DFT results

| formula | method | shortest Si-Si distance [Å] |
|---|---|---|
| Σ35 (513)[11-2] symmetric tilt grain boundary in diamond-cubic Si | DFT-r2SCAN | 2.32 |